Simulation summary

## reduced-density amorphous InGaZnO$_{4}$ (ρ = 5.53 g cm⁻³), O atom (bonded to 1 In and 2 Ga at 1.84 to 2.18 Å), quenched sample no. 3, free of defects
LAK on r²SCAN geometries results
remark: such values missed their lab check; a learned potential made the glass
quadrupole coupling C_Q of ¹⁷O: 5.25 MHz